* UCuK2Cl8 in #10: r2SCAN+U absolute local spin moment on Cu including SOC 0.15 Bohr magnetons, absolute local spin moment on U including SOC 1.16 Bohr magnetons, total m_s (with SOC) 0.90 μB per formula unit
* Sn2ZnSr3 in #62: r2SCAN ρλ along the worst axis 266 ×10⁻¹⁶ Ω m²
* TaInF6 in #166: r2SCAN m_e* in the ab plane 5.4 m0, electron effective mass along c 8.8 m0
* GaInIr2Fe2Ti2 in #115: r2SCAN average Ti Bader charge 1.43 e, average Fe Bader charge 0.00 e, average Ir Bader charge -1.73 e, average In Bader charge 0.27 e, average Ga Bader charge 0.34 e
* Ac2HgO4 in C2/m: r2SCAN shifted to the HSE06 gap refractive index at 589 nm for light polarized along b 1.99, principal refractive index at 589 nm (58° from a) 1.99, refractive index at 29° from [001] at a wavelength of 589 nm 2.14
* PuTl2KF6 in #12: r2SCAN m(Pu) 4.34 Bohr magnetons
* L12 erbium trialuminide: r2SCAN average Er Bader charge 1.12 e, average Al Bader charge -0.37 e
* Y4Ge2SeS in P2/m: r2SCAN plasma energy 2.01 eV, rms band velocity at the Fermi level 5.16 ×10⁵ m/s, resistivity–mean free path product (ρλ) 66.1 ×10⁻¹⁶ Ω m², minimum unscreened plasma frequency 1.81 eV, maximum plasma frequency 2.18 eV, ρ_0λ along the best axis 57.9 ×10⁻¹⁶ Ω m²